Computed values

Q: What does mTASK give for a S substitutional on Se in Ag3AsSe4 [P-43m] (1 of 16 replaced)?
A: The density of states within about 0.4 eV of the Fermi level is 0.292 states/eV per atom.

Task: estimate the DFT-LDA result for H substituting for O in La3BiO [R-3m] (1 in 9).
Answer: density of states within about 0.4 eV of the Fermi level 0.975 states/eV per atom